First-principles data

According to r²SCAN+rVV10, the band of the scissor of SiH2 bonded to N and O (one mode per cell) at the reacting site after the step O-SiMe3* + SiH2(NEt2)2 → O-SiH2(NEt2)* + SiMe3(NEt2) (earlier: SiMe3(NMe2) binds at O-H and loses NMe2 as HNMe2) on low-cristobalite SiO$_{2}$(101) (single-silanol coverage: 4.9 nm⁻²) (1.6 nm² cell) (remark: not checked against measurements; the product may have lower forms) has an infrared intensity (per cell, field normal to the surface) of 22 km/mol.